{"compound": "clean W(110)", "system": "HfCl4 adsorbed on a full inhibitor layer of butanal (bound by butanal → C4H7O* + ½ H2; 4.0 per nm²), less one molecule per cell,, 1.48 nm² supercell", "method": "r2SCAN+rVV10", "remark": "not checked against measurements", "E_ads of the molecule (negative = bound) [eV]": -2.37}